Q: What does r2SCAN give for an extra Nb atom in amorphous Ta75Si25 (relaxed from the largest voids, mean over sites) (remark: a learned potential made the glass)?
A: The net Bader charge on Nb in the relaxed resting position is 0.36 e, the Bader volume of Nb at its equilibrium site is 15.7 Å³, the Nb magmom, relaxed site is 0 μ_B and the shortest Nb–X distance (X = any atom), relaxed geometry is 2.55 Å.

Q: What does HSE06 give for Ti substituting for C (TiC) in zinc-blende SiC (charge +1, 1 unpaired electron, Ti relaxed off the site, like an interstitial beside a vacancy) (remark: from a small supercell, whose images affect the defect strongly)?
A: The on-site force constant of Ti along the softest direction is 12.2 eV/Å², the middle eigenvalue of the on-site force-constant matrix of Ti is 32.4 eV/Å² and the maximum principal value of the onsite force-constant tensor Φ_ii of the titanium atom is 32.4 eV/Å².

Task: estimate the r2SCAN on HSE06 geometries result for Tc on Ge's site in rutile GeO2 [P42/mnm] (charge +2, spin 1/2, about D2h symmetry, nucleus: Tc with 6 O at 1.88 Å, part of the defect and with the most spin) (remark: transition-metal guests' couplings missed their lab check; the orbital term is left out, and may be large).
Answer: isotropic ⁹⁹Tc hyperfine coupling a -247 MHz and technetium-99 anisotropic hyperfine coupling b (A∥ = a + 2b) -121 MHz

Q: What does HSE06 ΔSCF on r2SCAN geometries give for a Ga atom (with a share of the trapped electrons; neighbours O at 1.82, 1.86 and 1.91 Å; nearest metal In at 2.63 Å; 1.71 Å from the defect) at an O vacancy (charge 0; the missing O was bonded to 2 In and 1 Ga; nearest metals In at 1.5 Å, Ga at 1.7 Å, Zn at 2.5 Å, In at 2.7 Å and Ga at 3.0 Å) in amorphous InGaZnO₄ with a low mass density of 4.75 g cm⁻³ (remark: not checked against measurements; a learned potential made the glass; includes a lasting rearrangement of the glass)?
A: The ΔBE(Ga 2p) relative to the Ga mean in the defect-free film is -0.34 eV.

Q: What does r2SCAN give for TaSi2 [P6222] (C40 structure, in shear on (0001) along [01-10], other stresses relaxed)?
A: The energy increase ΔE relative to the unsheared crystal at 1.4% shear strain is 1.3 meV/atom, the energy increase ΔE relative to the unsheared crystal at 3.5% shear strain is 8.3 meV/atom, the energy increase ΔE relative to the unsheared crystal at 7% shear strain is 32.7 meV/atom, the energy increase ΔE relative to the unsheared crystal at 10.5% shear strain is 72.5 meV/atom, the energy increase ΔE relative to the unsheared crystal at 14% shear strain is 125.5 meV/atom and the energy increase ΔE relative to the unsheared crystal at 17.5% shear strain is 188.5 meV/atom.

Task: estimate the HSE06-D3(BJ)//r2SCAN+rVV10 result for the reaction SiH3(g) + H* → SiH4(g) (abstraction by a radical) at a surface Sn atom next to Ge on H/Ge(001)-(2×1) (2.56 nm² cell) (remark: not checked against measurements).
Answer: reaction energy ΔE, separated reactants → separated products -1.17 eV, reaction energy to the adsorbed product state, referenced to the separated reactants, before desorption -1.50 eV and energy required to desorb the gaseous product 0.33 eV

Task: estimate the LC-ωPBE-D3(BJ)/SMD//B3LYP-D4 result for the aqueous cleavage of the Ge-O bond of Ge(OH)3-OSiH3 (a cluster model of SiGe's oxide) by H3PO4 (1 further explicit water, etchant at 1 mol/L, an alternative to the lowest path found, associative path) (remark: this method missed its lab check).
Answer: ΔG‡(25 °C, largest rise from reactants or any earlier minimum) 46.9 kJ mol⁻¹

Task: estimate the rev-vdW-DF2 result for the band of the O-H stretch of weakly hydrogen-bonded OH bonded to Si (2 modes per cell) at the reacting site after the step Ta-O-H* + HfCl4 → Ta-O-HfCl3* + HCl (earlier: TaCl5 binds at O-H and loses Cl as HCl, then H2O replaces the grafted group's Cl with OH, releasing HCl (four times)) on OH-terminated α-cristobalite SiO₂(101) with 4.9 single Si-OH groups per nm² (1.6 nm² cell) (remark: the product may have lower forms).
Answer: mean internuclear distance r of the bonds taking part in the stretch 0.979 Å

Task: estimate the r2SCAN on r2SCAN+rVV10 geometries result for the adsorbed product of the step Ti(NMe2)4 → Ti(NMe2)3* + NMe2* on pristine Co(0001) (coverage 1.19 per nm²) (remark: the product may have lower forms).
Answer: surface work function in the presence of the adsorbate 3.19 eV

Q: What does rev-vdW-DF2 give for the conversion of surface-bound SiH₄ to surface-bound SiH₃ and one H adatom on Ir(111) with acac preadsorbed at an areal density of 1.9 nm⁻² (1.61 nm² cell, acac: acetylacetonate) (remark: this method missed its lab check on clean surfaces' barriers; the path may rise further; any barrier to entering the layer is left out; only an estimate, as no saddle converged)?
A: The transition-state energy referenced to the vapor-phase reactant is 0.03 eV.

Task: estimate the optB88-vdW on rev-vdW-DF2 geometries result for an ordered monolayer of the carboxylic acid C13H26O2 (R-COOH → RCOO* + H*, R = dodecyl, H* on a surface anion) on adsorbate-free GaN(101̄0) (3.04 molecules per nm², 1 per cell) (remark: this kind of calculation missed its lab check; such changes were mostly too negative).
Answer: ΔΦ (vacuum level shift, no band bending) -1.26 eV

Task: estimate the r2SCAN with a full core hole result for an O atom (neighbours Zn at 1.85 Å (which has 3 O), Ga at 1.87 Å (4 O), Ga at 1.91 Å (4 O); 1.99 Å from the defect) at an O vacancy (charge +2; the missing O was bonded to 1 Ga and 2 Zn; nearest metals Zn at 1.8 Å, Ga at 1.9 Å, Zn at 2.2 Å, Ga at 3.1 Å and Zn at 3.4 Å) in amorphous oxide of Ga and Zn in the atomic ratio 1:2 (remark: such values missed their lab check; a learned potential made the glass; includes a lasting rearrangement of the glass).
Answer: chemical shift of the O K absorption edge onset vs. the same atom with the defect absent 0.29 eV and change in oxygen K-edge X-ray absorption centroid energy from that of the same atom without the defect 0.00 eV

Task: estimate the PBE0-D3(BJ) on r2SCAN+rVV10 geometries result for the reaction Ge-Ge + HCl → Ge-Cl + H-Ge of one molecule with one Ge-Ge bond in GeSe in non-crystalline form (at one 2.5 Å bond picked as typical, with the attacked Ge bonded to 3 Se and 1 Ge, and the leaving Ge to 4 Ge at angles of 82°, 107° and 112° to the bond) (remark: not checked against measurements; a learned potential made the glass).
Answer: relative energy ΔE of the reactant complex (free gas + empty glass = 0) 0.48 eV

Task: estimate the r2SCAN result for an O atom (bonded to 4 Zn; 3.08 Å from the defect) at interstitial H (charge -1; as a hydroxyl; nearest metals Zn at 2.4 Å, Ga at 2.4 Å, Zn at 2.5 Å, Zn at 2.6 Å and Ga at 2.6 Å) in amorphous In-Ga-Zn oxide (In:Ga:Zn = 1:3:6) (remark: not checked against measurements; a learned potential made the glass; metals trap two of the electrons, and in HSE06 such forms are almost never as stable as charge +1; includes a lasting rearrangement of the glass; without the cell's charged background, about 0.2 eV higher per unit of positive charge; with the core hole its sign may differ).
Answer: initial-state O 1s core-level binding energy shift relative to the O average in the defect-free film -0.36 eV and initial-state ΔBE(O 1s) vs. the same atom without the defect -0.19 eV

Q: What does binary-encounter-Bethe (BEB) theory on G0W0 levels//ωB97X-D3(BJ) give for gaseous Ge(O)H2 (name: dihydridooxogermanium) (remark: not checked against measurements)?
A: The Maxwellian electron-impact ionization rate coefficient at T_e = 2 eV is 1.4e-16 m³/s, the Maxwellian electron-impact ionization rate coefficient at T_e = 3 eV is 1.2e-15 m³/s, the Maxwellian electron-impact ionization rate coefficient at T_e = 5 eV is 8.3e-15 m³/s and the Maxwellian electron-impact ionization rate coefficient at T_e = 10 eV is 4.3e-14 m³/s.

Q: What does r2SCAN + harmonic transition-state theory give for an N(Ga)2(Al) dangling-bond defect near the interfaces of Si₃N₄ with the polar faces of Al₀.₂₅Ga₀.₇₅N (0.8 Å into the Al0.25Ga0.75N from interface 2, the N face, (000-1), of Al0.25Ga0.75N against Si3N4, total charge 0, reaction: N-H + H′2 → N-H′ + HH′) (remark: one path at one site in one model; more than one step, with one saddle converged; only H's modes are counted; no tunnelling; not checked against measurements)?
A: The H/D KIE for the forward step at 125 °C is 4.0, the H/D KIE for the forward step at 400 °C is 2.4, the deuterium kinetic isotope effect (k_H/k_D) for the backward reaction at 125 °C is 4.1 and the deuterium kinetic isotope effect (k_H/k_D) for the backward reaction at 400 °C is 2.4.

Task: estimate the HSE06 result for an O vacancy with added N near the Al₂O₃/In₀.₅Ga₀.₅As(110) interface (0.3 Å into the amorphous Al2O3 from interface 1, the upper (110) face of In0.5Ga0.5As against Al2O3) (remark: one site in one model; shallow levels aren't counted; includes a wider rearrangement of the stack).
Answer: charge state stable throughout the band gap of In₀.₅Ga₀.₅As 0.00 e

Task: estimate the HSE06 on r2SCAN+rVV10 geometries result for erbium-doped HfO₂, antipolar orthorhombic phase (Pbca), 6.25% of cation sites doped, 1.56% of oxygen sites vacant as compensation (clamped to the polar phase's (001) plane at -2% biaxial strain, in its own lowest orientation, one quasi-random Hf30Er2O63 cell) (remark: not checked against measurements; 4f levels left out).
Answer: energy of the highest filled state with respect to the polar Pca2_1 film's, with the anions as the alignment reference -0.17 eV and CBM position referenced to the CBM of the polar Pca21 film, using anion alignment 0.37 eV

Q: What does r2SCAN-D4/SMD//B3LYP-D4 give for HF cleavage of the Si-O bond of Si(C₂H₅)(CH₃)₂-OSiH₃, a cluster model of a silylated oxide or low-k film, in water (3 further explicit waters, etchant at 1 mol/L, an alternative to the lowest path found, associative path) (remark: this method missed its lab check)?
A: The ΔG‡(25 °C, largest rise from reactants or any earlier minimum) is 105.9 kJ mol⁻¹.

Task: estimate the r2SCAN result for the W interstitial (Wᵢ) in cubic La₂O₃ (remark: the spin is unsure; a lower state may be missing).
Answer: number of unpaired spins in charge state 0 0.0, μ_W in the PAW sphere at defect charge state q = +5 0.69 μ_B, μ_W in the PAW sphere at defect charge state q = +4 1.36 μ_B, μ_W in the PAW sphere at defect charge state q = +3 2.14 μ_B, μ_W in the PAW sphere at defect charge state q = +2 1.45 μ_B and μ_W in the PAW sphere at defect charge state q = +1 0.68 μ_B

Task: estimate the DD-r2SCAN result for Hf on Al's site next to Hf on Al's site in wurtzite AlN [P63mc] (in its lowest form at each charge) (remark: the spin is unsure; not checked against measurements).
Answer: relaxation volume ΔV_rel of the 0 charge state 17.8 Å³, formation energy sensitivity to equibiaxial tensile strain in the (001) plane for the defect with charge 0, ∂E_form/∂ε -493 meV/%, rate of change of the formation energy with uniaxial-stress tensile strain along [100], q = 0, lowest value over orientations -202 meV/% and strain derivative of the defect formation energy for uniaxial stress along [100] (tensile strain positive), charge state 0, maximum over defect orientations -123 meV/%

Q: What does RPBE on r2SCAN geometries give for interstitial Al in NiSi2 [Fm-3m] (remark: not checked against measurements; it pushes an atom of Si off its site)?
A: The E_sol(Al) vs. bulk Al is 2.88 eV.

Q: What does r2SCAN give for an O atom (bonded to 3 In and 1 Zn; to 2 In and 2 Zn without the defect; 3.05 Å from the defect) at an O vacancy holding one H (charge -1; as H on metal; the missing O was bonded to 1 In and 3 Zn; nearest metals Zn at 1.9 Å, Zn at 2.1 Å, In at 2.3 Å, Zn at 2.4 Å and Zn at 2.8 Å) in amorphous oxide of In and Zn in the atomic ratio 1:2 (remark: such values missed their lab check; a learned potential made the glass; it may ionize in a larger cell; metals trap two of the electrons, and in HSE06 such forms are almost never as stable as charge +1)?
A: The ¹⁷O C_Q is 2.30 MHz and the EFG asymmetry parameter η is 0.47.

Task: estimate the harmonic transition-state theory on r2SCAN+rVV10//rev-vdW-DF2 result for Mo(CH₂CHCH₂)₄(a) → Mo(CH₂CHCH₂)₃(a) + CH₂CHCH₂(a) on oxygen-precovered molybdenum (110) at 11.4 O nm⁻² (1.75 nm² cell) (remark: the same calculation in rev-vdW-DF2 missed its lab check on clean surfaces' barriers; the layer has a lower arrangement that the search missed; may be too fast, as any rise to the separated fragments isn't counted).
Answer: base-10 logarithm of the forward reaction rate constant in s⁻¹ at 200 °C -1.2, base-10 logarithm of the forward reaction rate constant in s⁻¹ at 300 °C 1.1, base-10 logarithm of the forward reaction rate constant in s⁻¹ at 400 °C 2.8 and common logarithm of the reaction probability per surface collision from the gas phase at 300 °C, layer blocking not included -4.7